Calculated properties

At the r2SCAN meta-GGA level, the tetragonal CaZn<sub>2</sub>Si<sub>2</sub>(100) surface (I4/mmm) (film thickness 8.3 Å) shows a mean nearest-neighbour distance of 2.551 Å, a film thickness measured between the outermost atomic centers of 6.330 Å and a smallest interatomic separation of 2.362 Å.

According to HSE06 hybrid DFT, the trigonal SrVZnF<sub>6</sub>(11-20) surface (P312) (film thickness 8.1 Å) has a mean nearest-neighbour distance of 2.048 Å, a film thickness measured between the outermost atomic centers of 7.314 Å and a smallest interatomic separation of 1.912 Å.

At the GGA-PBEsol level, a (010)-oriented surface of monoclinic strontium tungsten oxide (SrWO<sub>4</sub>) (P2/c) (film thickness 5.8 Å) shows a mean nearest-neighbour distance of 1.884 Å, a film thickness measured between the outermost atomic centers of 4.750 Å and a smallest interatomic separation of 1.767 Å.

At the r2SCAN meta-GGA level, orthorhombic PtAuB<sub>2</sub> (F222) shows a mean nearest-neighbour distance of 1.938 Å, a Pt–neighbour distance averaged over the 4 closest atoms of 2.204 Å and an Au–neighbour distance averaged over the 4 closest atoms of 2.204 Å.

At the HSE06+D3 level, a two-dimensional structure of monoclinic Sn<sub>2</sub>Mo<sub>2</sub>S<sub>5</sub>Se<sub>3</sub> (Cm) (layer number N = 1) shows a mean nearest-neighbour distance of 2.445 Å, a geometric thickness (center to center of the outermost atoms) of 4.144 Å, a lattice parameter along the a axis of 3.399 Å and a lattice parameter b of 12.21 Å.

At the r2SCAN meta-GGA level, the (10-10) surface of RhAl6Ge2 (P-62m) (5.8 Å film) shows a mean nearest-neighbour distance of 2.535 Å, a film thickness measured between the outermost atomic centers of 4.353 Å and a smallest interatomic separation of 2.498 Å.

At the r2SCAN meta-GGA level, the hexagonal YNi<sub>2</sub>In(10-10) surface (P6<sub>3</sub>/mmc) (film thickness 3.8 Å) shows a mean nearest-neighbour distance of 2.442 Å, a film thickness measured between the outermost atomic centers of 2.675 Å and a smallest interatomic separation of 2.374 Å.

According to r2SCAN meta-GGA, the (100) surface of CdHg2S3 (Cmc21) (12.4 Å film) has a mean nearest-neighbour distance of 2.469 Å, a film thickness measured between the outermost atomic centers of 10.45 Å and a smallest interatomic separation of 2.354 Å.

According to r2SCAN+D3(BJ), a sheet of delta-GaSe (P63mc) (2 layers) has a mean nearest-neighbour distance of 2.444 Å, a geometric thickness (center to center of the outermost atoms) of 12.79 Å and an average layer spacing d<sub>avg</sub> of 8.039 Å.

At the r2SCAN meta-GGA level, the (001) surface of Sc3Se2S (Immm) (17.1 Å film) shows a mean nearest-neighbour distance of 2.597 Å, a film thickness measured between the outermost atomic centers of 15.59 Å and a smallest interatomic separation of 2.461 Å.

According to r2SCAN meta-GGA, the rhombohedral Sc<sub>4</sub>AgIn<sub>2</sub>Ga(10-10) surface (R-3m) (film thickness 5.6 Å) has a mean nearest-neighbour distance of 2.880 Å, a film thickness measured between the outermost atomic centers of 4.197 Å and a smallest interatomic separation of 2.731 Å.

According to r2SCAN meta-GGA, the orthorhombic TiV<sub>3</sub>(001) surface (Cmcm) (film thickness 6.3 Å) has a mean nearest-neighbour distance of 2.480 Å, a film thickness measured between the outermost atomic centers of 4.152 Å and a smallest interatomic separation of 2.413 Å.

At the r2SCAN meta-GGA level, the tetragonal ZrIn<sub>2</sub>Al(100) surface (I4/mmm) (film thickness 8.2 Å) shows a mean nearest-neighbour distance of 2.937 Å, a film thickness measured between the outermost atomic centers of 6.585 Å and a smallest interatomic separation of 2.841 Å.

At the r2SCAN meta-GGA level, the monoclinic Pt<sub>8</sub>PdAl<sub>2</sub>(001) surface (C2/m) (film thickness 11.9 Å) shows a mean nearest-neighbour distance of 2.604 Å, a film thickness measured between the outermost atomic centers of 11.17 Å and a smallest interatomic separation of 2.505 Å.

At the GGA-PBEsol level, the (001) surface of Au2Cu (Pnma) (8.3 Å film) shows a mean nearest-neighbour distance of 2.653 Å, a film thickness measured between the outermost atomic centers of 6.788 Å and a smallest interatomic separation of 2.620 Å.

At the HSE06+D3 level, a two-dimensional structure of monoclinic Hf<sub>3</sub>S<sub>2</sub>Se<sub>3</sub>Te (Cm) (2-layer slab) shows a mean nearest-neighbour distance of 2.609 Å, a geometric thickness (center to center of the outermost atoms) of 9.969 Å and an average layer spacing d<sub>avg</sub> of 6.497 Å.

According to rVV10, a two-dimensional structure of monoclinic MnPSe<sub>4</sub> (C2/m) (2-layer slab) has a mean nearest-neighbour distance of 2.471 Å, a geometric thickness (center to center of the outermost atoms) of 8.802 Å and an average layer spacing d<sub>avg</sub> of 5.936 Å.

At the HSE06 hybrid DFT level, the trigonal SrCoAsO<sub>6</sub>(11-20) surface (P312) (film thickness 9.7 Å) shows a mean nearest-neighbour distance of 1.818 Å, a film thickness measured between the outermost atomic centers of 9.169 Å and a smallest interatomic separation of 1.614 Å.

According to GGA-PBEsol, a (010) film of MgHgS2 (about 9 Å thick (on the ordered crystal's own axes), with Zn for the outermost Hg) has a mean nearest-neighbour distance of 2.350 Å, a geometric thickness (center to center of the outermost atoms) of 7.725 Å and a nearest-neighbor distance between a substituted site and the rest of the film of 2.224 Å.

At the r2SCAN meta-GGA level, the (010) surface of Ag5Al (Cmmm) (18.1 Å film) shows a mean nearest-neighbour distance of 2.815 Å, a film thickness measured between the outermost atomic centers of 16.03 Å and a smallest interatomic separation of 2.772 Å.

At the r2SCAN meta-GGA level, the (010) surface of IrSbP (P21/c) (9.3 Å film) shows a mean nearest-neighbour distance of 2.381 Å, a film thickness measured between the outermost atomic centers of 7.945 Å and a smallest interatomic separation of 2.221 Å.

At the r2SCAN meta-GGA level, the tetragonal BaRuIrAs<sub>2</sub>(100) surface (I-4m2) (film thickness 8.2 Å) shows a mean nearest-neighbour distance of 2.582 Å, a film thickness measured between the outermost atomic centers of 7.136 Å and a smallest interatomic separation of 2.366 Å.

According to r2SCAN+D3(BJ), a sheet of Ti2Mo3S10 (Cm) (1 layer) has a mean nearest-neighbour distance of 2.405 Å, a geometric thickness (center to center of the outermost atoms) of 3.120 Å, a lattice parameter along the a axis of 3.227 Å and a lattice parameter b of 28.14 Å.

According to HSE06+D3, a sheet of Hf2SSe3 (P2/m) (1 layer) has a mean nearest-neighbour distance of 2.608 Å, a geometric thickness (center to center of the outermost atoms) of 3.227 Å, a lattice parameter along the a axis of 3.712 Å and a lattice parameter b of 12.85 Å.